{"compound": "CuAu-ordered GaAlAs2", "space_group": "P-4m2", "system": "+2% uniaxial strain along [001]", "method": "DFT-LDA", "remark": "without LO-TO splitting", "highest optical phonon frequency at Γ [cm^-1]": 373}
{"compound": "In3GaSe4", "space_group": "P3m1", "system": "+2% uniaxial strain along [11-20]", "method": "PBE+D3(BJ)", "average transverse strain [%]": -0.511}